With r2SCAN+rVV10//rev-vdW-DF2, we obtain for the elementary step CH₂OH* + * → HCHO* + H* on Ru(101̄5) (remark: the same calculation in rev-vdW-DF2 missed its lab check) an activation energy (Ea) relative to the adsorbed reactant state of 0.66 eV.
With optB88-vdW//rev-vdW-DF2, we obtain for cyclo-CH₂CH₂CH₂CH₂CH₂/TiN(100) (N/Ti termination) (remark: the same calculation in rev-vdW-DF2 missed its lab check on binding energies) an adsorption Gibbs free energy ΔG_ads(T, p) at T = 200 °C and p = 10 Pa, harmonic approximation of 0.58 eV, an adsorption Gibbs free energy ΔG_ads(T, p) at T = 300 °C and p = 10 Pa, harmonic approximation of 0.81 eV and an adsorption Gibbs free energy ΔG_ads(T, p) at T = 400 °C and p = 10 Pa, harmonic approximation of 1.04 eV.